Simulation summary

amorphous InGaZnO4 of low density (5.53 g/cm³), O atom (bonded to 2 In, 1 Ga and 1 Zn; 3.28 Å from the defect) at an O vacancy (charge 0; the missing O was bonded to 2 In and 2 Ga; nearest metals Ga at 1.7 Å, In at 1.8 Å, In at 2.4 Å, Ga at 2.5 Å and In at 3.3 Å) by r²SCAN (remark: such values missed their lab check; a learned potential made the glass) => quadrupole coupling C_Q of ¹⁷O 3.55 MHz, field-gradient asymmetry η 0.41